[binary-encounter-Bethe (BEB) theory on Hartree-Fock orbitals with an ωB97M-V threshold] gaseous PHF, name: fluorohydridophosphorus (remark: this method missed its lab check): maximum total ionisation cross section by electron impact = 4.53 Å²
[transition-state theory on PBEsol] isolated W adatom on strained Rh(111) (in-plane εxx = εyy = −3%) (remark: not checked against measurements): surface-diffusion hop rate per path, lowest-barrier direction, 25 °C = 1.7e+06 s⁻¹, surface-diffusion hop rate per path, lowest-barrier direction, 100 °C = 3.1e+07 s⁻¹, surface-diffusion hop rate per path, lowest-barrier direction, 250 °C = 8.3e+08 s⁻¹, surface-diffusion hop rate per path, lowest-barrier direction, 400 °C = 5.2e+09 s⁻¹
[harmonic transition-state theory on rev-vdW-DF2] CH3CH2I* → CH3CHI* + H* on Ir(111) precovered with 1.9 hfac nm⁻², 1.61 nm² cell, hfac: hexafluoroacetylacetonate (remark: this method missed its lab check on clean surfaces' barriers): 200 °C forward rate constant, log10(k/s⁻¹) = 5.0, 300 °C forward rate constant, log10(k/s⁻¹) = 6.2, 400 °C forward rate constant, log10(k/s⁻¹) = 7.1, base-10 logarithm of the per-site reverse rate constant in s⁻¹ at 300 °C and unit coverages = 7.7
[HSE06-D3(BJ)//r2SCAN+rVV10] H-terminated Ge(110) with one H per top-layer Ge atom, etch step (*Ge)(*GeH)GeCl2 + Cl(g) → Ge-Cl-Ge, with the radical bridging the two atoms whose bond has parted (Cl• breaking the Ge-Ge chain bond; once the site has reacted with 1 HCl), surface area of 1.36 nm² per cell (remark: not checked against measurements; other bonds change too; without the halogen atom's spin-orbit coupling): reaction energy relative to the separated reactants = -2.19 eV
[ωB97X-D3(BJ)] gaseous Cr(CO)5(OH2)⁺, doublet, cation of: aquapentacarbonylchromium: maximum Hirshfeld spin population on a single CO ligand = 0.05, Hirshfeld spin population on the aqua ligand = 0.03
[hybrid DFT (HSE06)] wurtzite GaN, defect pair of a Ca dopant on a Ga site and a Mg dopant on a Ga site, charge 0, spin 1, about C1 symmetry, nucleus: Mg with 4 N at 2.00 to 2.09 Å, part of the defect, 2.09 Å from the atom with the most spin (remark: the isotropic part lacks core polarization): isotropic part of the ²⁵Mg hyperfine tensor = 1.92 MHz, anisotropic ²⁵Mg hyperfine coupling constant b (A∥ = a + 2b) = -0.24 MHz
[DFT (r2SCAN)] an SnS-type monolayer of SnSiS2 (Si and S above, Sn and S below), in a form with no polar shift, on its own relaxed lattice (remark: not checked against measurements; the gap closes away from the polar form, so it's sensitive to the k-mesh): relative energy (polar phase set to zero) = 394.06 meV per 4-atom cell
[LAK on r2SCAN geometries] bulk GaSb (F-43m) in which Cd substitutes for 6.25% of the Ga (N_Cd = 1.1×10²¹ cm⁻³), periodic doping, neutral charge state, lattice vectors held at pristine r2SCAN+rVV10 values, SOC off (remark: the same calculation in HSE06 missed its lab check): calculated doping-induced band gap change between the host-like band edges = -0.048 eV
[DFT (r2SCAN)] amorphous oxide with a metal composition of In:Ga:Zn = 5:1:6, O atom (bonded to 1 In, 1 Ga and 1 Zn; to 2 In, 1 Ga and 1 Zn without the defect; 3.84 Å from the defect) at interstitial H (charge +1; as a hydroxyl; nearest metals In at 2.6 Å, Zn at 2.7 Å, In at 2.8 Å, In at 2.8 Å and Ga at 2.9 Å) (remark: not checked against measurements; a learned potential made the glass; without the cell's charged background, about 0.2 eV higher per unit of positive charge; with the core hole its sign may differ): O 1s binding energy shift in the initial-state approximation, relative to the O mean in the pristine film = -0.03 eV, initial-state O 1s core-level binding energy shift relative to the same atom in the defect-free structure = -0.14 eV
[r2SCAN on r2SCAN+rVV10 geometries] clean m-ZrO2(-111), C atom (bonded to O and W; one of 5 alike) of intact adsorbed W(CO)6, adsorption density 0.75 nm⁻²: ground-state q_Bader(C) = 0.73 e, Bader charge on C in the core-hole state, including the charge of the hole = 0.14 e, screening electrons gained by the adsorbate with the core hole (Bader count, which overstates charge transfer) = 0.17, full span of initial-state C 1s XPS shifts within the set of like atoms (highest − lowest) = 0.48 eV
[RPBE on r2SCAN geometries] Mo2C [No. 60], Na impurity, chemical potentials bounded by the elemental phases or spontaneous vacancy formation, competing compounds not considered (remark: not checked against measurements): Mo-rich equilibrium activation enthalpy of interstitial diffusion, with its most stable site as the zero of energy = 4.79 eV, C-rich equilibrium activation enthalpy of interstitial diffusion, with its most stable site as the zero of energy = 5.06 eV
[HSE06 ΔSCF on r2SCAN geometries] amorphous In-Zn-O with In:Zn = 2:1, Zn atom (neighbours O at 1.92, 1.93, 1.93 and 2.25 Å; nearest metal In at 3.23 Å; 2.86 Å from the defect) at interstitial H (charge +1; as a hydroxyl; nearest metals In at 2.5 Å, In at 2.6 Å, Zn at 2.7 Å, In at 2.8 Å and Zn at 2.9 Å) (remark: not checked against measurements; a learned potential made the glass; without the cell's charged background, about 0.2 eV higher per unit of positive charge): XPS chemical shift ΔEb of the Zn 2p level relative to its mean in the defect-free film = 0.16 eV
[DFT (r2SCAN)] HfSiO4 [I41/amd], N on O's site next to a vacancy of O, charge +2, Cs symmetry: d(N–Si) at the defect = 1.762 Å, total spin magnetic moment = 1 μB
[DFT (PBEsol)] InP [No. 216], ordered alloy with Be substituting for 1 of 8 In atoms, charge-neutral In7BeP8 cell with F-43m symmetry, under [111] uniaxial tensile stress, remaining stresses zero: σ_true (tension, ε = 20%) = 11.0 GPa, σ_true (tension, ε = 21.2%) = 10.8 GPa, σ_true (tension, ε = 22.5%) = 9.65 GPa
[hybrid DFT (HSE06)] HfZrO4 [No. 7], Au dopant on a Hf site, polar orthorhombic phase, Hf and Zr in alternate (001) planes, charge 0, spin 1/2, about C1 symmetry, nucleus: O with 2 Zr at 2.06 to 2.13 Å and 1 Au at 2.20 Å, with the most spin: p-orbital spin population in the atom's PAW sphere = 0.392 electrons
[r2SCAN+rVV10] OH/H-terminated Si(100)-(2×1) (one of each per dimer, all OH on the same side of the dimer row), band of the Si-H stretch of SiH bonded to three Si (2 modes per cell) at the reacting site after the step O-H* + O-MoO2Cl* → (O)2MoO2* + HCl (earlier: MoO2Cl2 binds at O-H and loses Cl as HCl), in-plane cell area of 1.2 nm² (remark: not checked against measurements; the product may have lower forms): out-of-plane IR intensity per cell = 23 km/mol